Simulation summary

At the r2SCAN on r2SCAN+rVV10 geometries level, intact adsorbed Al(NMe2)3 on amorphous Al2O3 with 7.2 OH groups/nm² (coverage 0.90 per nm²) (remark: one small patch, and a learned potential made the glass; the surface is metastable, as it has a lower form; at best metastable, as a reacted form is lower; a bond of the surface opens) shows an adsorption-induced vacuum level shift ΔE_vac (relative to the surface without adsorbate) of -0.35 eV. At the r2SCAN on r2SCAN+rVV10 geometries level, reacted Sn(NMe2)4 (turned into C8H25N4Sn (with H from the slab, on Ga and O)) on amorphous InGaZnO4 with 6.9 OH groups/nm² (coverage 0.86 per nm²) (remark: one small patch, and a learned potential made the glass; the surface is metastable, as it has a lower form; other products may be lower) shows an adsorption-induced vacuum level shift ΔE_vac (relative to the surface without adsorbate) of -0.79 eV. At the r2SCAN on r2SCAN+rVV10 geometries level, intact adsorbed tBuCOOH on dried amorphous SiO2, with strained, exposed Si and 1.4 free OH per nm² (coverage 0.69 per nm²) (remark: one small patch, and a learned potential made the glass; the surface is metastable, as it has a lower form; at best metastable, as a reacted form is lower) shows an adsorption-induced vacuum level shift ΔE_vac (relative to the surface without adsorbate) of -0.77 eV. According to r2SCAN on r2SCAN+rVV10 geometries, reacted SiCl2 (inserted into a surface Si-Si bond) on Si(100)-(2×1) with two H atoms per dimer, one at each end (coverage 0.85 per nm²) (remark: other products may be lower) has an adsorption-induced vacuum level shift ΔE_vac (relative to the surface without adsorbate) of 0.28 eV. At the r2SCAN on r2SCAN+rVV10 geometries level, reacted Zr(NMe2)4 (split into C6H18N3Zr (on Hf and O) and C2H7N (with H from the slab, with no bond to the surface)) on hydroxylated m-HfO2(-111) with terminal and bridging OH coverages of 2.3 and 2.3 nm⁻² (coverage 0.76 per nm²) (remark: other products may be lower) shows an adsorption-induced vacuum level shift ΔE_vac (relative to the surface without adsorbate) of -0.59 eV. At the r2SCAN on r2SCAN+rVV10 geometries level, the adsorbed product of the step O-H* + SiMe3(NMe2) → O-SiMe3* + HNMe2 on hydroxylated (-111) surface of monoclinic ZrO2 with 4.5 bridging OH groups per nm² (coverage 0.75 per nm²) (remark: the product may have lower forms) shows an adsorption-induced vacuum level shift ΔE_vac (relative to the surface without adsorbate) of -0.15 eV. At the r2SCAN on r2SCAN+rVV10 geometries level, the adsorbed product of the step N-H* + N-Hf(NEtMe)3* → (N)2Hf(NEtMe)2* + HNEtMe (earlier: Hf(NEtMe)4 binds at N-H and loses NEtMe as HNEtMe) on β-Si3N4(0001) slab terminated by 6.0 NH2 and 6.0 NH per square nanometer of surface (coverage 0.67 per nm²) (remark: the product may have lower forms) shows an adsorption-induced vacuum level shift ΔE_vac (relative to the surface without adsorbate) of 0.29 eV.